{"compound": "(001)-oriented silicon with a chemisorbed hydrogen adlayer (2×1 reconstruction)", "system": "neutral Ga atom on Si's site, in-plane supercell area of 2.36 nm²", "method": "r²SCAN+rVV10", "mean length of the Ga atom's bonds to the host (in the top atomic layer) [Å]": 2.48, "mean length of the Ga atom's bonds to the host (in the third atomic layer (between the dimer rows)) [Å]": 2.42, "mean length of the Ga atom's bonds to the host (in the third atomic layer (under a dimer row)) [Å]": 2.39, "mean length of the Ga atom's bonds to the host (in the fourth atomic layer (under a dimer row)) [Å]": 2.37, "mean length of the Ga atom's bonds to the host (in the sixth atomic layer) [Å]": 2.38, "mean length of the Ga atom's bonds to the host (in the top atomic layer, without that site's H) [Å]": 2.38}